First-principles data

Task: estimate the DFT (PBEsol) result for C$_{4}$Sn$_{3}$Zr (P$\bar{4}$3m) (+1.5% uniaxial strain along [001], other dimensions held).
Answer: wavenumber of the lowest-lying optical phonon at the Brillouin zone centre (negative if imaginary) 125.3 1/cm and mean high-frequency relative permittivity 11.28